Computed values

DFT (PBEsol) gives the Zn_Pd defect (next to 2 Au and 10 Pd) in AuPd7 [Fm-3m] (1/28 substitution) a density of states within about 0.4 eV of the Fermi level of 1.433 states/eV per atom. r2SCAN meta-GGA gives the (10-10) face of Al3CuSi2Y3 [P-62m] (film thickness 11.9 Å) a work function of 2.9 eV.